Calculated properties

Task: estimate the PBE0-D3(BJ) result for the gas-phase reaction In(dmamp)3 → In(dmamp)2 + dmamp (dmamp: 1-dimethylamino-2-methyl-2-propoxo).
Answer: d(In-O) to the leaving ligand in the reactant 2.049 Å, d(In-N) to the leaving ligand in the reactant 2.551 Å, total Wiberg-Mayer bond order to the leaving ligand 0.85, total Bader charge of the departing ligand in the reactant complex -0.62 e and vertical electronic dissociation energy (unrelaxed fragments) 385 kJ mol⁻¹

Q: What does PBE0-D3(BJ) give for the gas-phase reaction In(hfac)3 → In(hfac)2 + hfac (hfac: hexafluoroacetylacetonato)?
A: The d(In-O) to the leaving ligand in the reactant is 2.141 Å, the total Wiberg-Mayer bond order to the leaving ligand is 0.79, the total Bader charge of the departing ligand in the reactant complex is -0.71 e and the vertical electronic dissociation energy (unrelaxed fragments) is 433 kJ mol⁻¹.

Task: estimate the PBE0-D3(BJ) result for the gas-phase reaction In(OEt) → In + OEt.
Answer: d(In-O) to the leaving ligand in the reactant 2.012 Å, total Wiberg-Mayer bond order to the leaving ligand 0.87, inverse compliance constant of the breaking bond 215 N/m, total Bader charge of the departing ligand in the reactant complex -0.70 e and vertical electronic dissociation energy (unrelaxed fragments) 346 kJ mol⁻¹